DFT results

amorphous In-Ga-Zn oxide (In:Ga:Zn = 2:1:1), H atom (neighbours In at 1.75 Å (which has 5 O); nearest O at 2.58 and 2.66 Å) at interstitial H (charge -1; as H on metal; nearest metals In at 1.8 Å, Ga at 2.6 Å, Zn at 2.7 Å, Zn at 2.7 Å and In at 2.7 Å) by LAK on r2SCAN geometries (remark: such values missed their lab check, which had only other elements; a learned potential made the glass; usually not the lowest form at this charge; includes a lasting rearrangement of the glass) → ²H QCC (C_Q) 0.057 MHz, asymmetry parameter η of the electric field gradient tensor 0.09
HfN (#225), vacancy-assisted Zn migration, substitutional on the N site, paired with V_N by optB86b-vdW on r2SCAN geometries (remark: not checked against measurements) → binding energy of the solute–vacancy pair (positive values mean binding) 0.24 eV
aqueous cleavage of the Si-O bond of SiF2-O in the ring SiF2O(SiH2O)4 (a cluster model of SiO2) by HF2⁻, 3 added explicit waters, c(etchant) = 1 mol/L, along the associative path by ωB97M-V/C-PCM//B3LYP-D4 (remark: this method missed its lab check; the change with temperature is unreliable) → log₁₀(k_TST/s⁻¹) per bond (80 °C, [etchant] = 1 M) 6.9
OH-covered m-HfO₂(-111) (terminal hydroxyls: 2.3 nm⁻², bridging hydroxyls: 2.3 nm⁻²), reaction O-H* + SiMe3(NMe2) → O-SiMe3* + HNMe2 (SiMe3(NMe2) = (dimethylamino)trimethylsilane), lateral cell area 1.31 nm², under 10 Pa of gas by transition-state theory on ωB97M-V//r2SCAN+rVV10 (remark: r2SCAN+rVV10 missed its lab check on sticking probabilities; the adsorbed and transition states count from slightly different forms of the surface; the reference surface relaxed to a lower form) → log10 of the net turnover frequency in s⁻¹ at 150 °C, neglecting competing reactions 1.1, log10 of the net turnover frequency in s⁻¹ at 250 °C, neglecting competing reactions 0.3, log10 of the net turnover frequency in s⁻¹ at 350 °C, neglecting competing reactions -0.3, log10 of the net turnover frequency in s⁻¹ at 450 °C, neglecting competing reactions -0.6
alpha-Al₂O₃ (#167), Sb_Al defect, 1E20 defects/cm3 of charge -2, Sb relaxes away from the ideal site, phonon scattering by carriers not included by PBEsol (partly with r2SCAN force constants) + T-matrix and Boltzmann transport (remark: the same calculation in r2SCAN missed its lab check on dopants that give free carriers; the change in the bonds probably reaches beyond the atoms calculated) → avg. phonon-defect scattering rate (ΔM only, f = 2 THz) 1.4 ns⁻¹, avg. phonon-defect scattering rate (ΔM only, f = 3 THz) 13 ns⁻¹, avg. phonon-defect scattering rate (ΔM only, f = 4 THz) 140 ns⁻¹, avg. phonon-defect scattering rate (ΔM only, f = 6 THz) 120 ns⁻¹, avg. phonon-defect scattering rate (ΔM only, f = 8 THz) 72 ns⁻¹, avg. phonon-defect scattering rate (ΔM only, f = 12 THz) 39 ns⁻¹
gas-phase dissociation FeCp(NH2) → Fe(NH2) + Cp by B2GP-PLYP-D3(BJ)//ωB97X-D3(BJ) (remark: not checked against measurements; a ground state's spin is unsure) → BDE(0 K) 3.71 eV
bare Cu(111), C atom (in C2H5; bonded to 3 H and C) of reacted ZnEt2 (split into C2H5Zn (on Cu) and C2H5 (on Cu)), coverage 0.67 per nm² by r2SCAN ΔSCF on r2SCAN+rVV10 geometries (remark: not checked against measurements; other products may be lower) → C 1s binding energy plus adsorbate-free surface work function, minus the 1s binding energy of C bonded to 3 H and C in gaseous diethylzinc -1.18 eV, initial-state part of the C 1s shift (relative to C bonded to 3 H and C in gaseous ZnEt2, after adding the adsorbate-free surface's work function) 1.18 eV, final-state (screening) part of the C 1s shift (relative to C bonded to 3 H and C in gaseous ZnEt2, after adding the adsorbate-free surface's work function) -2.36 eV
bare Pt(111) slab, reaction BuPO3H2 → C4H10O3P* + H* (by C-H scission; BuPO3H2 = butylphosphonic acid), 1.07 nm² supercell by r2SCAN+rVV10 (remark: not checked against measurements; its electronic state is in doubt) → energy change of reaction from isolated reactants to adsorbed products -1.65 eV
a shorted capacitor of tetragonal (P4mm) PbTiO3 (001) between Pt(001) electrodes, 17 cation planes thick, ending in PbO, fcc Pt strained to fit the film, abrupt single-domain model, with Sr in place of all the outermost cations at its top interface, polarized toward the top interface by TASK on r2SCAN+rVV10 geometries (remark: the same calculation in HSE06 missed its lab check; carriers spilled into the film in r2SCAN+rVV10, so barriers and fields reflect a pinned band edge, not the interface) → Φn (P pointing away from the interface) 1.38 eV, electron injection barrier at the electrode to which the polarization points -0.29 eV, hole injection barrier at the electrode from which the polarization points away 1.11 eV, Schottky barrier for holes ΦBp (P toward the contact) 2.78 eV
the reaction N2H4* → 2 NH2* on Mo(110) precovered with 8.0 O per nm², 1.12 nm² cell by harmonic transition-state theory on RPBE//rev-vdW-DF2 → log10 of the forward rate constant in s⁻¹ at 200 °C 7.4, log10 of the forward rate constant in s⁻¹ at 300 °C 8.3, log10 of the forward rate constant in s⁻¹ at 400 °C 9.0, log10 of the reverse rate constant in s⁻¹ at 300 °C, per site at unit coverages -9.6
InAs (#216), Tl substituting for In at the (110) antiphase boundary, after in-plane rigid-body translation from the ideal configuration, in the 0 charge state by r2SCAN meta-GGA (remark: not checked against measurements) → segregation energy at the site closest to the fault plane (negative = bound) -0.257 eV
the gas-phase dissociative electron attachment e⁻ + MoCp(OH)2 → MoCp(OH)⁻ + OH by ωB97M-V//ωB97X-D3(BJ) (remark: not checked against measurements; a ground state's spin is unsure) → reaction threshold energy from thermochemistry at 0 K 3.45 eV
a 4-atom Ag cluster on bare TiN(111), ending in Ti, lowest form found, unreacted with the surface by r2SCAN+rVV10 (remark: this method missed its lab check; a larger cell may hold a lower, longer shape; the program warned about an electronic state; the slab's magnetism may be an artefact) → energy gain per atom on clustering of isolated adatoms (positive if clustering is favorable) 0.16 eV, energy to remove one atom from the cluster as an isolated adatom 0.19 eV, E_f/atom, referenced to the bulk metal -0.21 eV, energy released per atom on forming the adsorbed cluster from free gas-phase atoms (positive if exothermic) 3.39 eV, E_2 + E_2 − EN (adsorbed clusters, N the total number of atoms) 0.31 eV
interstitial H₂ in a-InGaZnO with In:Ga:Zn = 4:1:1, sites beside voids, averaged by HSE06 (relaxed in HSE06) + transition-state theory with r2SCAN prefactors (remark: a learned potential made the glass; not checked against measurements) → lg of the lowest-barrier H₂ → metal–H + hydroxyl rate in s⁻¹, 0 charge state, 100 °C 6.1, lg of the lowest-barrier H₂ → metal–H + hydroxyl rate in s⁻¹, 0 charge state, 250 °C 7.9, lg of the lowest-barrier H₂ → metal–H + hydroxyl rate in s⁻¹, 0 charge state, 400 °C 8.8
Rh (Fm-3m), free-standing 1.76 nm thick (111) film, 8 atomic layers, with 8 F atoms/nm² adsorbed in an ordered layer on the top face by PBEsol on rescaled r2SCAN geometries (remark: not checked against measurements; for the clean film: the relaxation wasn't fully converged) → [E(slab + n F) − E(slab) − (n/2) E(F₂)]/n without ZPE -2.46 eV
ZnO, Co_Zn defect, charge +1, spin 2, about Cs symmetry, nucleus: Co with 4 O at 1.86 to 1.89 Å, part of the defect and with the most spin by HSE06 hybrid DFT → site spin magnetisation (Voronoi-cell integration) 3.146 electrons, atomic s spin population ρs (PAW sphere) -0.002 electrons, site-projected net spin of p character (PAW sphere) 0.069 electrons, d-orbital spin population in the atom's PAW sphere 3.031 electrons
gaseous TiF3(PH3), name: trifluoro(phosphine)titanium by ωB97M-V//ωB97X-D3(BJ) (remark: not checked against measurements) → first adiabatic ionization energy 7.48 eV
the reaction Co(CH3C(O)CHC(CH2)O)(acac)* → Co(acac)* + CH3C(O)CHC(CH2)O* on Co/Si-terminated CoSi(100), acac: acetylacetonate by r2SCAN+rVV10//rev-vdW-DF2 (remark: the same calculation in rev-vdW-DF2 missed its lab check; the energy of spin polarization is rev-vdW-DF2's; DFT didn't follow the whole path; the slab's lower magnetic state isn't used) → activation energy (Ea) relative to the adsorbed reactant state 1.28 eV
thermal ALD of NiSi on Ni/Si-terminated NiSi(111) from NiCp2, then SiH3CH3, doses: 10 Pa for 2 s then 100 Pa for 10 s, with 5 s purges by a mean-field microkinetic model on optB88-vdW//rev-vdW-DF2 (worse than guessing on published processes) (remark: this model missed its lab check; the model has no sink for the precursor's carbon, so any that stays limits growth; no growth of NiSi, with solid SiC favoured; that may be false, as this functional puts deposition too far uphill) → net GPC (Ni, 100 °C) 0.00 atoms/nm², net GPC (Si, 100 °C) 0.00 atoms/nm²
CH₂CH* → C₂H₂* + H* on Co(0001) by optB88-vdW//rev-vdW-DF2 (remark: not checked against measurements) → reaction energy at infinite separation of the adsorbed species -0.68 eV
HfO₂:(Y,F) in the polar Pca2₁ phase, 12.5% cation-site Y and 6.25% anion-site F, stress-free, one SQS (Hf₂₈Y₄O₆₀F₄), homogeneous switching, polar layers become spacers and spacers become polar by r2SCAN+rVV10 (remark: not checked against measurements) → end-point energy difference of the switching path (final minus initial) at fixed dopant arrangement 68.9 meV per formula unit, switched charge density along c divided by two (Ps) 48.9 μC cm⁻²
the aqueous cleavage of the Si-Si bond of SiH2F-SiH3 (a cluster model of silicon) by HF2⁻, 3 further explicit waters, etchant at 1 mol/L, associative path by LC-ωPBE-D3(BJ)/SMD//B3LYP-D4 (remark: this method missed its lab check) → ΔG‡(25 °C, largest rise from reactants or any earlier minimum) 85.6 kJ/mol, log₁₀(k_TST/s⁻¹) per bond (25 °C, [etchant] = 1 M) -2.2
gas-phase dissociation Ta(NtBu)H3 → TaH3 + NtBu by r2SCAN-D4//ωB97X-D3(BJ) (remark: not checked against measurements) → BDE(0 K) 6.49 eV
tungstenite (WS₂) (#194), Er_W defect, chemical potentials referenced to the elemental phases by r2SCAN+rVV10 with HSE06 band edges (remark: the guest's 4f shell is frozen; not checked against measurements) → formation energy for EF in the middle of the band gap -0.15 eV, defect charge state q (EF at midgap) -1 e